{"compound": "CuNi5Te8", "space_group": "I-4m2, No. 119", "system": "N_i (q = 0), 28-atom cell, μ_i = μ_i(pure element)", "method": "hybrid DFT (HSE06)", "remark": "doubtful: it includes the strain energy of another functional's geometry", "E_f [eV]": 3.04}
{"compound": "MoNb2Ta2W7", "space_group": "P3m1, No. 156", "system": "V_W (q = 0) (next to 4 Ta and 4 W), 36-atom cell, μ_i = μ_i(pure element)", "method": "r2SCAN+SOC", "remark": "doubtful: it includes the strain energy of another functional's geometry", "E_f [eV]": 4.17}